Within MPB, on r2SCAN with the gap of HSE06, CuCd2AlS4 (I-4) is found to have a minimum pitch between two waveguides at 1310 nm of 1553 nm. TlLaS2 (R-3m) was studied in MPB, on r2SCAN+rVV10 with the gap of HSE06, where its minimum pitch between two waveguides at 1310 nm equals 1352 nm.